Calculated properties

[r2SCAN ΔSCF on r2SCAN+rVV10 geometries] NH2- and NH-covered beta-phase Si3N4(0001) (6.0 and 6.0 per nm², respectively), N atom (in Cl2H2HfN; bonded to 2 H and Hf; accepting an H bond from N) of the adsorbed product of the step N-HfCl3* + NH3 → N-HfCl2(NH2)* + HCl (earlier: HfCl4 binds at N-H and loses Cl as HCl), 0.67 nm⁻² coverage (remark: its lab check passed, but had no case like this; the product may have lower forms): binding energy Eb of the nitrogen 1s level with respect to the vacuum level of the surface without adsorbates (calibrated to one measured line) = 401.16 eV, binding energy offset of the nitrogen 1s photoemission peak from the substrate's own peak = 0.74 eV, initial-state contribution to the N 1s core-level shift relative to the substrate peak = 0.10 eV, core-hole screening contribution to the N 1s BE shift relative to the substrate signal = 0.64 eV